Calculated properties

| Crystal | Space group | Method | Mean spin splitting at the Fermi level in r2SCAN [meV] |
|---|---|---|---|
| ScMg3Au2 | Pmc21 | r2SCAN with spin-orbit coupling | 55 |
| Y2NiAu | Amm2 | r2SCAN with spin-orbit coupling | 118 |